Relaxed structures from a DFT study of randomly placed Pd atoms on Ni sites in NiSi (Pnma); 3.1 per 100 lattice sites, or 6% of the Ni sites

They can include metastable forms, forms that only their symmetry keeps from distorting, and reference structures, such as a clean host or a free molecule. Many lattices were held, and may come from another functional. Learned potentials proposed many of the starting structures, and made any amorphous part.

A periodic cell (90 Ni, 6 Pd and 96 Si atoms), relaxed in PBEsol with the lattice free:
192
Lattice="-0.0049 6.7034 -11.1498 -10.2749 -6.6952 -5.5745 -10.2706 6.6958 5.566" pbc="T T T"
Ni -10.379 -0.838 -15.034
Si -11.939 0.862 -14.418
Si -13.773 2.518 -13.477
Si -8.662 2.567 -13.53
Ni -10.27 0.845 -12.907
Ni -15.361 4.194 -12.909
Ni -10.257 4.196 -12.918
Pd -5.095 4.222 -12.918
Pd -7.684 0.802 -12.219
Ni -12.799 0.861 -12.197
Ni -12.807 4.19 -12.215
Ni -7.69 4.215 -12.23
Si -16.321 5.865 -11.656
Si -11.22 -0.835 -11.623
Si -11.207 2.528 -11.626
Si -5.967 2.486 -11.589
Si -11.223 5.869 -11.646
Si -6.083 5.92 -11.558
Si -14.483 0.844 -10.683
Si -14.478 4.189 -10.688
Si -9.423 4.224 -10.735
Si -9.422 -2.506 -10.603
Si -9.473 0.809 -10.64
Si -4.154 4.196 -10.589
Ni -18.028 5.859 -10.164
Ni -12.893 -0.827 -10.091
Ni -12.893 2.52 -10.105
Pd -7.752 2.546 -10.06
Ni -12.897 5.867 -10.118
Ni -7.787 5.852 -10.113
Ni -2.611 5.891 -10.105
Ni -7.755 -0.833 -10.047
Ni -10.327 -4.201 -9.391
Ni -10.362 -0.84 -9.375
Ni -15.442 2.506 -9.411
Ni -10.354 2.542 -9.387
Ni -5.153 2.507 -9.367
Ni -15.431 5.863 -9.439
Ni -10.364 5.859 -9.434
Ni -5.152 5.882 -9.395
Si -17.004 4.203 -8.922
Si -17.007 7.53 -8.945
Si -11.924 7.536 -8.862
Si -6.751 7.543 -8.922
Si -11.939 -2.517 -8.83
Si -6.758 0.78 -8.76
Si -11.94 0.856 -8.83
Si -11.953 4.195 -8.839
Si -1.675 4.197 -8.836
Si -6.739 4.277 -8.767
Si -18.976 5.845 -8.036
Si -8.681 5.808 -7.952
Si -8.661 9.268 -7.957
Si -13.748 -0.83 -7.874
Si -8.647 -0.84 -7.88
Si -13.762 2.512 -7.887
Si -3.466 2.506 -7.869
Si -13.757 5.857 -7.899
Si -3.462 5.883 -7.878
Si -13.714 9.171 -7.944
Si -8.684 2.525 -7.776
Ni -10.238 -2.518 -7.321
Ni -15.358 0.838 -7.315
Ni -10.256 0.831 -7.313
Ni -5.052 0.812 -7.31
Ni -15.342 4.181 -7.324
Ni -10.27 4.206 -7.315
Ni -5.042 4.217 -7.305
Ni -15.331 7.524 -7.349
Ni -10.258 7.54 -7.333
Ni -5.078 7.537 -7.325
Ni -10.243 10.893 -7.342
Ni -12.801 -2.519 -6.621
Ni -7.665 -2.506 -6.616
Ni -12.801 0.845 -6.617
Ni -7.672 0.81 -6.616
Pd -17.946 4.203 -6.618
Ni -12.805 4.187 -6.622
Ni -7.659 4.241 -6.615
Ni -2.519 4.188 -6.615
Ni -12.789 7.533 -6.631
Pd -7.681 7.533 -6.622
Ni -12.781 10.885 -6.638
Ni -7.657 10.88 -6.639
Si -11.195 -4.185 -6.06
Si -11.216 -0.851 -6.06
Si -5.993 2.515 -6.121
Si -11.204 9.219 -6.067
Si -11.211 12.566 -6.086
Si -6.054 -0.836 -6.043
Si -16.283 2.475 -6.012
Si -11.205 2.518 -6.047
Si -6 5.835 -5.992
Si -16.225 5.862 -5.981
Si -11.215 5.877 -6.047
Si -6.007 9.248 -6.029
Si -9.371 -5.865 -5.12
Si -14.49 -2.506 -5.099
Si -9.364 -2.51 -5.116
Si -14.481 0.833 -5.091
Si -9.423 0.801 -5.125
Si -4.206 0.841 -5.107
Si -14.473 4.171 -5.089
Si -9.41 4.24 -5.128
Si -4.197 4.186 -5.077
Si -14.459 7.535 -5.092
Si -9.363 10.88 -5.137
Si -9.426 7.539 -5.041
Ni -7.765 -4.204 -4.571
Ni -12.893 -4.183 -4.54
Ni -12.893 -0.838 -4.532
Ni -7.771 -0.813 -4.549
Ni -18.019 2.498 -4.504
Ni -12.883 2.508 -4.524
Pd -7.734 2.518 -4.529
Ni -2.616 2.508 -4.525
Ni -7.752 5.848 -4.495
Ni -12.882 5.857 -4.518
Ni -12.876 9.199 -4.527
Ni -7.749 9.227 -4.526
Ni -10.343 -4.181 -3.86
Ni -5.163 -0.816 -3.863
Ni -10.342 -0.853 -3.84
Ni -15.456 -0.835 -3.834
Ni -15.449 2.508 -3.822
Ni -10.334 2.52 -3.83
Ni -5.161 2.506 -3.826
Ni -15.422 5.852 -3.814
Ni -10.339 5.856 -3.812
Ni -5.158 5.876 -3.813
Ni -10.349 9.24 -3.846
Si -11.943 -2.514 -3.275
Si -6.844 -2.51 -3.348
Si -17.058 0.832 -3.26
Si -11.92 0.835 -3.27
Si -1.638 0.844 -3.27
Si -17.056 4.185 -3.253
Si -11.924 4.178 -3.257
Si -11.923 7.536 -3.255
Si -6.78 7.545 -3.258
Si -6.758 0.776 -3.207
Si -6.747 4.247 -3.195
Si -3.417 -0.788 -2.354
Si -8.656 9.159 -2.37
Si -13.761 -0.834 -2.322
Si -8.64 -0.829 -2.337
Si -18.896 2.51 -2.312
Si -13.757 2.514 -2.315
Si -3.491 2.511 -2.312
Si -13.731 5.847 -2.304
Si -8.628 5.864 -2.305
Si -8.673 2.518 -2.227
Ni -15.359 0.838 -1.757
Ni -10.265 10.881 -1.752
Ni -10.239 0.822 -1.748
Ni -5.07 0.821 -1.729
Ni -15.359 4.189 -1.749
Ni -10.232 4.204 -1.74
Ni -5.067 4.197 -1.722
Ni -10.233 7.537 -1.74
Ni -17.933 0.829 -1.059
Ni -12.793 0.842 -1.065
Ni -2.512 0.857 -1.051
Ni -7.676 0.826 -1.033
Ni -12.787 4.18 -1.049
Ni -7.652 4.201 -1.027
Ni -12.777 7.532 -1.044
Ni -7.655 7.543 -1.046
Si -16.328 2.512 -0.504
Si -11.188 2.513 -0.498
Si -6.052 2.511 -0.492
Si -11.183 5.865 -0.475
Si -6.051 5.871 -0.466
Si -11.193 9.206 -0.468
Si -14.483 0.836 0.442
Si -9.372 0.832 0.473
Si -4.204 0.845 0.467
Si -14.483 4.187 0.452
Si -9.358 4.197 0.465
Si -9.343 7.539 0.47
Ni -12.88 2.507 1.016
Ni -7.752 2.52 1.018
Ni -12.872 5.862 1.026
Ni -7.746 5.86 1.044
Ni -15.442 2.504 1.691
Ni -10.334 2.517 1.707
Ni -5.177 2.52 1.725
Ni -10.31 5.867 1.731
Si -11.922 4.185 2.286
Si -6.779 4.181 2.301
Si -8.622 5.854 3.252
Ni -10.222 7.532 3.817

A periodic cell (90 Ni, 6 Pd and 96 Si atoms), relaxed in PBEsol with the lattice free:
192
Lattice="-0.0025 0.001 -11.1561 -10.2752 -10.0522 -0.0014 -10.2709 10.0479 -0.0033" pbc="T T T"
Si -14.581 -2.534 -10.717
Si -9.329 -2.507 -10.69
Si -4.219 -2.511 -10.684
Si -9.34 0.845 -10.69
Si -4.228 0.83 -10.684
Si -14.531 0.895 -10.697
Si -4.275 4.13 -10.721
Si -14.474 4.202 -10.68
Si -9.351 4.187 -10.69
Si -9.367 7.524 -10.672
Si -9.424 -9.216 -10.59
Si -9.302 -5.861 -10.603
Ni -7.746 -7.515 -10.072
Pd -12.889 -4.196 -10.095
Ni -7.736 -4.167 -10.098
Ni -18.027 -0.868 -10.086
Pd -12.863 -0.837 -10.115
Ni -7.744 -0.836 -10.109
Ni -2.628 -0.841 -10.106
Ni -12.875 2.515 -10.109
Ni -7.75 2.511 -10.108
Ni -2.653 2.509 -10.078
Ni -7.761 5.844 -10.115
Ni -12.894 5.859 -10.109
Ni -10.332 -7.524 -9.379
Ni -15.481 -4.225 -9.401
Ni -10.284 -4.175 -9.392
Ni -5.181 -4.181 -9.417
Ni -15.465 -0.833 -9.393
Ni -10.276 -0.831 -9.415
Ni -5.187 -0.838 -9.419
Ni -15.45 2.544 -9.397
Ni -10.298 2.52 -9.419
Ni -5.199 2.497 -9.412
Ni -10.329 5.85 -9.42
Ni -10.341 9.18 -9.405
Si -17.062 -2.54 -8.855
Si -17.058 0.841 -8.854
Si -11.906 -5.924 -8.77
Si -6.781 -5.843 -8.828
Si -6.776 -2.503 -8.833
Si -6.787 0.835 -8.841
Si -1.67 0.827 -8.836
Si -11.869 0.901 -8.796
Si -11.915 4.187 -8.846
Si -6.792 4.176 -8.835
Si -11.94 7.527 -8.847
Si -11.845 -2.506 -8.733
Si -8.627 -7.525 -7.887
Si -8.606 -4.179 -7.878
Si -18.91 -0.853 -7.898
Si -8.608 -0.83 -7.89
Si -3.505 -0.841 -7.897
Si -13.744 2.524 -7.907
Si -8.619 2.513 -7.893
Si -3.516 2.51 -7.878
Si -8.64 5.841 -7.914
Si -13.767 5.862 -7.9
Si -13.805 -4.207 -7.803
Si -13.806 -0.841 -7.799
Ni -10.247 -9.222 -7.345
Ni -10.212 -5.86 -7.305
Ni -15.377 -2.561 -7.339
Ni -10.172 -2.506 -7.278
Ni -5.092 -2.509 -7.316
Ni -10.197 0.848 -7.299
Ni -5.103 0.833 -7.318
Ni -15.355 0.886 -7.347
Ni -15.354 4.195 -7.326
Ni -10.23 4.182 -7.324
Ni -5.112 4.17 -7.304
Ni -10.248 7.521 -7.342
Ni -17.947 0.859 -6.665
Ni -7.682 7.491 -6.666
Ni -12.805 -5.881 -6.601
Ni -7.655 -5.854 -6.624
Ni -12.766 -2.515 -6.607
Ni -7.644 -2.504 -6.619
Ni -7.657 0.84 -6.625
Ni -2.542 0.827 -6.634
Ni -12.763 0.854 -6.632
Ni -12.788 4.188 -6.639
Ni -7.669 4.186 -6.627
Ni -12.809 7.534 -6.638
Si -16.328 -0.838 -6.223
Si -11.217 -7.547 -6.076
Si -6.049 -4.183 -6.058
Si -6.058 -0.836 -6.051
Si -0.94 -0.844 -6.074
Si -16.326 2.525 -6.07
Si -11.215 5.849 -6.069
Si -11.18 -4.19 -6.05
Si -11.17 -0.825 -6.043
Si -11.178 2.522 -6.045
Si -6.07 2.504 -6.049
Si -6.078 5.85 -6.043
Si -9.412 -9.179 -5.16
Si -14.472 -2.582 -5.162
Si -14.452 0.907 -5.16
Si -9.418 7.475 -5.159
Si -14.499 -5.877 -5.099
Si -9.354 -5.852 -5.113
Si -9.327 -2.502 -5.087
Si -4.211 -2.511 -5.105
Si -9.337 0.844 -5.093
Si -4.229 0.824 -5.113
Si -14.473 4.203 -5.129
Si -9.354 4.184 -5.112
Ni -7.754 -7.514 -4.581
Ni -12.885 -4.176 -4.554
Pd -18.04 -0.856 -4.565
Ni -2.637 2.475 -4.553
Ni -7.731 -4.186 -4.541
Ni -12.853 -0.831 -4.539
Ni -7.74 -0.831 -4.529
Ni -2.618 -0.838 -4.535
Ni -12.868 2.526 -4.538
Ni -7.75 2.514 -4.529
Ni -12.887 5.86 -4.535
Ni -7.771 5.852 -4.533
Ni -10.353 -7.549 -3.886
Ni -10.306 -4.171 -3.859
Ni -15.425 2.552 -3.859
Ni -10.358 9.199 -3.863
Ni -15.461 -4.204 -3.841
Ni -5.169 -4.189 -3.847
Pd -15.413 -0.851 -3.833
Ni -10.307 -0.826 -3.833
Ni -5.178 -0.839 -3.84
Ni -10.312 2.522 -3.838
Ni -5.191 2.503 -3.844
Ni -10.336 5.844 -3.841
Si -11.995 -5.877 -3.346
Si -6.773 -5.856 -3.27
Si -11.908 -2.514 -3.274
Si -6.759 -2.506 -3.278
Si -6.778 0.839 -3.266
Si -1.654 0.831 -3.264
Si -17.011 0.943 -3.293
Si -11.91 0.85 -3.268
Si -11.92 4.189 -3.261
Si -6.791 4.182 -3.268
Si -11.93 7.532 -3.271
Si -17.087 -2.616 -3.184
Si -8.611 -7.532 -2.426
Si -8.565 -4.148 -2.355
Si -13.762 -4.203 -2.336
Si -19.01 -0.911 -2.283
Si -8.612 -0.825 -2.326
Si -3.496 -0.843 -2.321
Si -13.759 2.531 -2.332
Si -8.621 2.517 -2.323
Si -3.502 2.491 -2.333
Si -13.759 5.861 -2.321
Si -8.656 5.851 -2.312
Si -13.694 -0.825 -2.249
Pd -10.249 -5.891 -1.761
Ni -10.19 -2.509 -1.775
Ni -10.21 0.869 -1.755
Ni -5.104 4.172 -1.757
Ni -10.27 -9.196 -1.732
Ni -15.363 -2.561 -1.729
Ni -5.088 -2.516 -1.74
Ni -5.096 0.832 -1.742
Ni -15.343 0.877 -1.719
Ni -15.357 4.208 -1.748
Ni -10.233 4.183 -1.741
Ni -10.269 7.502 -1.728
Ni -12.832 -5.896 -1.078
Ni -7.645 -5.863 -1.052
Ni -12.791 -2.541 -1.087
Ni -7.64 -2.498 -1.057
Ni -7.654 0.838 -1.056
Ni -12.785 0.893 -1.06
Ni -12.796 4.185 -1.052
Ni -7.669 4.184 -1.057
Ni -12.805 7.534 -1.054
Ni -17.958 -2.532 -1.026
Pd -17.955 0.83 -1.016
Ni -2.543 0.826 -1.048
Si -11.126 -0.83 -0.551
Si -6.061 -4.18 -0.472
Si -11.141 -4.118 -0.478
Si -6.056 -0.838 -0.476
Si -0.936 -0.843 -0.47
Si -11.183 2.519 -0.467
Si -6.076 2.5 -0.484
Si -11.21 5.844 -0.465
Si -6.073 5.83 -0.468
Si -11.247 -7.593 -0.399
Si -16.289 -0.879 -0.45
Si -16.291 2.583 -0.431

A periodic cell (90 Ni, 6 Pd and 96 Si atoms), relaxed in PBEsol with the lattice free:
192
Lattice="5.1889 0.0011 -11.2086 10.3768 6.5943 5.6031 5.1935 -13.1997 0.0035" pbc="T T T"
Si 6.124 -2.481 -10.75
Ni 7.708 -7.383 -10.152
Ni 7.731 -4.131 -10.159
Ni 7.739 -0.841 -10.159
Ni 10.348 -10.754 -9.471
Ni 10.342 -7.376 -9.467
Ni 10.33 -4.131 -9.462
Ni 5.164 -0.824 -9.459
Si 8.648 -9.068 -8.948
Si 13.907 -9.076 -8.889
Si 8.707 -5.762 -8.851
Si 8.71 -2.491 -8.867
Si 8.734 0.801 -8.878
Si 12.099 -10.774 -7.989
Si 12.098 -7.365 -7.982
Si 6.838 -4.132 -7.963
Si 12.046 -4.116 -7.973
Si 6.85 -0.835 -7.954
Si 12.031 -0.835 -7.958
Si 6.841 -7.414 -7.945
Pd 10.403 -9.066 -7.374
Ni 15.602 -9.102 -7.377
Ni 10.419 -5.758 -7.364
Ni 15.62 -5.734 -7.382
Ni 5.237 -2.487 -7.35
Ni 10.43 -2.509 -7.375
Ni 10.425 0.822 -7.363
Ni 5.249 0.829 -7.345
Ni 7.804 -9.059 -6.652
Ni 13.022 -9.091 -6.686
Ni 7.81 -5.759 -6.656
Ni 13.025 -5.728 -6.684
Ni 7.817 -2.502 -6.684
Ni 13.018 -2.472 -6.665
Ni 7.832 0.818 -6.679
Ni 13.016 4.115 -6.673
Ni 13.016 0.797 -6.644
Si 14.691 -7.418 -6.15
Si 9.43 -4.114 -6.062
Si 14.627 -4.102 -6.065
Si 4.253 -0.831 -6.066
Si 9.507 -0.847 -6.127
Si 14.637 -0.838 -6.051
Si 9.423 2.457 -6.07
Si 14.623 2.467 -6.065
Si 9.405 -10.771 -6.011
Si 9.418 -7.351 -6.013
Si 6.12 -5.762 -5.155
Si 11.274 -5.721 -5.189
Si 16.435 -5.736 -5.189
Si 6.069 -2.529 -5.177
Si 11.323 -2.481 -5.16
Si 6.083 0.861 -5.169
Si 11.258 4.079 -5.189
Si 6.127 -9.059 -5.133
Si 11.309 -9.12 -5.09
Si 16.506 -2.469 -5.148
Si 11.314 0.807 -5.145
Si 16.481 0.827 -5.147
Pd 12.953 -7.4 -4.558
Pd 18.133 -7.422 -4.561
Ni 2.555 -0.843 -4.552
Pd 7.752 -0.844 -4.555
Ni 12.934 -0.838 -4.552
Ni 12.925 2.468 -4.557
Ni 7.728 -10.726 -4.538
Ni 7.734 -7.397 -4.542
Ni 18.084 -4.168 -4.548
Ni 7.737 -4.114 -4.549
Ni 12.937 -4.124 -4.546
Ni 7.746 2.452 -4.542
Ni 5.149 -7.387 -3.871
Ni 10.351 -4.109 -3.85
Ni 5.131 -0.839 -3.852
Ni 10.359 -0.846 -3.851
Ni 15.518 -0.832 -3.852
Ni 10.348 2.455 -3.854
Ni 15.518 2.468 -3.859
Ni 10.325 -10.737 -3.825
Ni 10.33 -7.403 -3.837
Ni 15.533 -7.426 -3.845
Ni 5.136 -4.142 -3.849
Ni 15.526 -4.101 -3.85
Si 8.713 -9.061 -3.266
Si 8.732 -5.745 -3.256
Si 3.528 -2.489 -3.26
Si 13.911 -2.474 -3.251
Si 3.526 0.803 -3.267
Si 13.907 0.817 -3.268
Si 13.944 -9.132 -3.21
Si 13.951 -5.708 -3.192
Si 19.119 -5.726 -3.186
Si 8.75 -2.536 -3.187
Si 8.751 0.86 -3.199
Si 13.926 4.063 -3.213
Si 6.912 -10.759 -2.363
Si 6.898 -7.365 -2.363
Si 12.06 -0.844 -2.351
Si 11.997 -7.412 -2.256
Si 17.195 -7.427 -2.264
Si 6.844 -4.119 -2.35
Si 12.053 -4.125 -2.339
Si 17.224 -4.127 -2.331
Si 1.665 -0.835 -2.345
Si 6.793 -0.847 -2.263
Si 6.845 2.465 -2.333
Si 12.045 2.465 -2.346
Ni 10.407 -9.084 -1.755
Ni 5.213 0.821 -1.752
Ni 15.602 0.817 -1.755
Pd 5.222 -9.069 -1.745
Ni 5.237 -5.769 -1.748
Ni 15.626 -5.76 -1.715
Ni 10.422 -5.743 -1.739
Ni 5.215 -2.509 -1.744
Ni 10.451 -2.479 -1.729
Ni 15.613 -2.472 -1.741
Ni 10.459 0.783 -1.749
Ni 10.442 4.122 -1.739
Ni 13.019 -9.065 -1.062
Ni 2.635 -2.489 -1.055
Ni 2.645 0.804 -1.055
Ni 7.822 0.796 -1.06
Ni 13.02 0.815 -1.061
Ni 7.84 -9.064 -1.047
Ni 13.025 -5.763 -1.03
Ni 18.196 -5.78 -1.025
Ni 7.839 -5.739 -1.047
Ni 7.825 -2.492 -1.031
Ni 13.029 -2.478 -1.046
Ni 13.014 4.106 -1.04
Si 9.444 -10.729 -0.462
Si 9.44 -7.407 -0.478
Si 4.24 -0.85 -0.469
Si 14.636 -0.824 -0.454
Si 9.516 2.453 -0.512
Si 14.618 2.451 -0.458
Si 4.226 -7.353 -0.399
Si 14.637 -7.429 -0.449
Si 4.246 -4.138 -0.446
Si 9.46 -4.111 -0.434
Si 14.645 -4.115 -0.438
Si 9.445 -0.838 -0.448
Si 6.139 -12.383 0.447
Si 11.263 -9.035 0.428
Si 6.135 -5.76 0.448
Si 6.064 0.77 0.427
Si 6.179 -9.066 0.548
Si 11.31 -5.772 0.465
Si 16.504 -5.784 0.479
Si 6.114 -2.489 0.457
Si 11.334 -2.474 0.461
Si 11.316 0.816 0.455
Si 11.315 4.113 0.471
Ni 7.76 -10.752 1.04
Ni 7.763 -7.392 1.045
Ni 7.744 -4.109 1.047
Ni 12.929 -4.15 1.042
Ni 12.928 -0.799 1.043
Pd 7.751 2.462 1.043
Ni 12.931 -7.429 1.052
Ni 7.737 -0.835 1.05
Ni 12.927 2.459 1.054
Ni 10.332 -7.415 1.747
Ni 15.533 -4.138 1.735
Ni 5.138 -0.855 1.748
Ni 5.134 2.468 1.743
Ni 15.539 -7.429 1.757
Ni 10.345 -4.106 1.751
Ni 10.349 -0.835 1.751
Ni 10.352 2.457 1.758
Si 13.917 -5.778 2.342
Si 8.734 -5.743 2.329
Si 8.726 -2.471 2.344
Si 13.855 -2.473 2.271
Si 8.748 0.751 2.399
Si 13.903 0.822 2.359
Si 8.749 4.176 2.391
Si 12.053 -4.112 3.246
Si 12.028 -7.434 3.252
Si 12.045 -0.827 3.259
Si 6.818 2.46 3.328
Si 12.045 2.458 3.254
Ni 15.63 -5.753 3.837
Ni 10.427 -2.471 3.854
Ni 10.433 0.81 3.872
Ni 10.449 4.092 3.854
Ni 13.003 -5.767 4.517
Ni 13 -2.472 4.559
Ni 13.001 0.826 4.556
Si 9.512 5.775 5.073
Si 14.599 -4.194 5.201
